Computed values

* Mn$_{2}$Rh$_{2}$Co$_{2}$AlGa (#115), (1+1) SL: HSE06 theoretical electronic band gap 0.0 eV
* LaCuAuGaGe (#44), (3+3) SL: PET-MAD-S 1.6 (machine-learned potential) volume 19 Å³/atom